Calculated properties

r2SCAN predicts that Al2Ga2GeO8 (C2/m) has a modulus of rigidity (G) of 98 GPa and a Young's modulus of 249 GPa.